First-principles data

RbPrBeF6 in P21/m was studied in r2SCAN shifted to the HSE06 gap (remark: 4f levels left out), where its optical absorption edge at 1 μm⁻¹ (direct transitions only) equals 9.72 eV, its computed absorption onset relative to the band gap equals 0.18 eV, its optical absorption edge at 10 μm⁻¹ (direct transitions only) equals 10.18 eV, its coefficient of direct absorption for 589 nm light equals 0.00 per μm and its ideal solar cell efficiency η (thickness L = 0.5 μm, direct absorption) equals 0.0 %.

Within r2SCAN+U shifted to the HSE06 gap, MgCoMn₃O₈ in C2/m, no. 12 is found to have an optical absorption edge at 1 μm⁻¹ (direct transitions only) of 3.09 eV, a computed absorption onset relative to the band gap of 0.51 eV, an optical absorption edge at 10 μm⁻¹ (direct transitions only) of 4.26 eV, a coefficient of direct absorption for 589 nm light of 0.00 per μm and an ideal solar cell efficiency η (thickness L = 0.5 μm, direct absorption) of 2.8 %.

Cu₂AlBS₄ in I4̄, no. 82 was studied in r2SCAN shifted to the HSE06 gap, where its optical absorption edge at 1 μm⁻¹ (direct transitions only) equals 3.58 eV, its computed absorption onset relative to the band gap equals 0.58 eV, its optical absorption edge at 10 μm⁻¹ (direct transitions only) equals 3.92 eV, its coefficient of direct absorption for 589 nm light equals 0.00 per μm and its ideal solar cell efficiency η (thickness L = 0.5 μm, direct absorption) equals 1.5 %.

Rb₂HoBiS₄ in P2/m, no. 10 was studied in r2SCAN+rVV10 shifted to the HSE06 gap (remark: 4f levels left out), where its optical absorption edge at 1 μm⁻¹ (direct transitions only) equals 3.12 eV, its computed absorption onset relative to the band gap equals 0.36 eV, its optical absorption edge at 10 μm⁻¹ (direct transitions only) equals 3.68 eV, its coefficient of direct absorption for 589 nm light equals 0.00 per μm and its ideal solar cell efficiency η (thickness L = 0.5 μm, direct absorption) equals 3.2 %.

Zn₂Mn₃O₈ in C2/m, no. 12 was studied in r2SCAN+U shifted to the HSE06 gap, where its optical absorption edge at 1 μm⁻¹ (direct transitions only) equals 3.43 eV, its computed absorption onset relative to the band gap equals 0.37 eV, its optical absorption edge at 10 μm⁻¹ (direct transitions only) equals 3.86 eV, its coefficient of direct absorption for 589 nm light equals 0.00 per μm and its ideal solar cell efficiency η (thickness L = 0.5 μm, direct absorption) equals 1.8 %.

Within r2SCAN+rVV10 shifted to the HSE06 gap, CsCaHCl₂ in P4/mmm, no. 123 is found to have an optical absorption edge at 1 μm⁻¹ (direct transitions only) of 4.92 eV, a computed absorption onset relative to the band gap of 0.25 eV, an optical absorption edge at 10 μm⁻¹ (direct transitions only) of 5.15 eV, a coefficient of direct absorption for 589 nm light of 0.00 per μm and an ideal solar cell efficiency η (thickness L = 0.5 μm, direct absorption) of 0.0 %.

Rb₂KTlCl₄ in P2/m, no. 10 was studied in r2SCAN+rVV10 shifted to the HSE06 gap, where its optical absorption edge at 1 μm⁻¹ (direct transitions only) equals 5.15 eV, its computed absorption onset relative to the band gap equals 0.12 eV, its optical absorption edge at 10 μm⁻¹ (direct transitions only) equals 5.62 eV, its coefficient of direct absorption for 589 nm light equals 0.00 per μm and its ideal solar cell efficiency η (thickness L = 0.5 μm, direct absorption) equals 0.0 %.

ZnS in P3m1 was studied in r2SCAN shifted to the HSE06 gap, where its optical absorption edge at 1 μm⁻¹ (direct transitions only) equals 3.40 eV, its computed absorption onset relative to the band gap equals 0.03 eV, its optical absorption edge at 10 μm⁻¹ (direct transitions only) equals 4.56 eV, its coefficient of direct absorption for 589 nm light equals 0.00 per μm and its ideal solar cell efficiency η (thickness L = 0.5 μm, direct absorption) equals 1.6 %.

K₂AgPS₄ in P1̄, no. 2 was studied in r2SCAN+rVV10 shifted to the HSE06 gap, where its optical absorption edge at 1 μm⁻¹ (direct transitions only) equals 3.61 eV, its computed absorption onset relative to the band gap equals 0.19 eV, its optical absorption edge at 10 μm⁻¹ (direct transitions only) equals 4.43 eV, its coefficient of direct absorption for 589 nm light equals 0.00 per μm and its ideal solar cell efficiency η (thickness L = 0.5 μm, direct absorption) equals 0.9 %.

Within r2SCAN shifted to the HSE06 gap, Sr3LaV3O12 in Cm is found to have an optical absorption edge at 1 μm⁻¹ (direct transitions only) of 5.16 eV, a computed absorption onset relative to the band gap of 0.17 eV, an optical absorption edge at 10 μm⁻¹ (direct transitions only) of 5.38 eV, a coefficient of direct absorption for 589 nm light of 0.00 per μm and an ideal solar cell efficiency η (thickness L = 0.5 μm, direct absorption) of 0.0 %.

Within r2SCAN+rVV10 shifted to the HSE06 gap, KNa2Tl3Br6 in C2/m is found to have an optical absorption edge at 1 μm⁻¹ (direct transitions only) of 4.04 eV, a computed absorption onset relative to the band gap of 0.21 eV, an optical absorption edge at 10 μm⁻¹ (direct transitions only) of 4.66 eV, a coefficient of direct absorption for 589 nm light of 0.00 per μm and an ideal solar cell efficiency η (thickness L = 0.5 μm, direct absorption) of 0.0 %.

Within r2SCAN+rVV10 shifted to the HSE06 gap, FrHoCdSe₃ in Cmcm, no. 63 (remark: 4f levels left out) is found to have an optical absorption edge at 1 μm⁻¹ (direct transitions only) of 3.08 eV, a computed absorption onset relative to the band gap of 0.11 eV, an optical absorption edge at 10 μm⁻¹ (direct transitions only) of 3.62 eV, a coefficient of direct absorption for 589 nm light of 0.00 per μm and an ideal solar cell efficiency η (thickness L = 0.5 μm, direct absorption) of 3.9 %.

Within r2SCAN shifted to the HSE06 gap, phospham in P2/c, no. 13 is found to have an optical absorption edge at 1 μm⁻¹ (direct transitions only) of 6.45 eV, a computed absorption onset relative to the band gap of 0.03 eV, an optical absorption edge at 10 μm⁻¹ (direct transitions only) of 6.87 eV, a coefficient of direct absorption for 589 nm light of 0.00 per μm and an ideal solar cell efficiency η (thickness L = 0.5 μm, direct absorption) of 0.0 %.

C₁₄H₄Cl₂N₂O₆ in P2₁/c, no. 14 was studied in r2SCAN+rVV10 shifted to the HSE06 gap, where its optical absorption edge at 1 μm⁻¹ (direct transitions only) equals 3.19 eV, its computed absorption onset relative to the band gap equals 0.03 eV, its optical absorption edge at 10 μm⁻¹ (direct transitions only) equals 3.30 eV, its coefficient of direct absorption for 589 nm light equals 0.00 per μm and its ideal solar cell efficiency η (thickness L = 0.5 μm, direct absorption) equals 2.7 %.

ZrF4·3H2O in P21/c was studied in r2SCAN+rVV10 shifted to the HSE06 gap, where its optical absorption edge at 1 μm⁻¹ (direct transitions only) equals 7.42 eV, its computed absorption onset relative to the band gap equals 0.01 eV, its optical absorption edge at 10 μm⁻¹ (direct transitions only) equals 7.85 eV, its coefficient of direct absorption for 589 nm light equals 0.00 per μm and its ideal solar cell efficiency η (thickness L = 0.5 μm, direct absorption) equals 0.0 %.

Within r2SCAN shifted to the HSE06 gap with spin–orbit coupling, LuSbI₆ in C2, no. 5 is found to have an optical absorption edge at 1 μm⁻¹ (direct transitions only) of 2.83 eV, a computed absorption onset relative to the band gap of 0.07 eV, an optical absorption edge at 10 μm⁻¹ (direct transitions only) of 2.93 eV, a coefficient of direct absorption for 589 nm light of 0.00 per μm and an ideal solar cell efficiency η (thickness L = 0.5 μm, direct absorption) of 6.5 %.